Simulation summary

Formula; Symmetry; System; Method; Remark; Result
SbAs3N4O4; P1; -; MACE-MPA-0 (machine-learned potential); -; bulk modulus 23 GPa
CoCu4Pt5; P4/mmm; -; HSE06; -; magnetization M 0.29 Bohr magnetons per atom
AlCoCuTi; F-43m; tungsten incorporated on the titanium sublattice, 1 in 8; PBEsol; -; density of states within about 0.4 eV of the Fermi energy 0.717 states/eV per atom
AgPd8Zn2; C2/m; neutral antisite silver on the palladium sublattice (site 1 of 4), 33-atom cell, from the pure elements; HSE06; doubtful: it includes the strain energy of another functional's geometry; formation enthalpy 0.18 eV
F2H2Sn; P2_1; atomically thin sheet, 1 layer; HSEsol; -; calculated Eg (direct) 5.772 eV
BeHgS2; Pmn2_1; (010)-oriented surface, 7.6 Å film; r2SCAN; -; calculated Eg (direct) 1.726 eV
ordered GaP0.375As0.625; P2; neutral vacant phosphorus site (site 2 of 2), 32-atom cell, from the pure elements; r2SCAN; -; formation enthalpy 3.85 eV
orthorhombic calcium metaplumbate; -; (001)-oriented surface, 11.3 Å film; MS0; doubtful: it includes the strain energy of another functional's geometry; specific surface energy 0.91 J m⁻²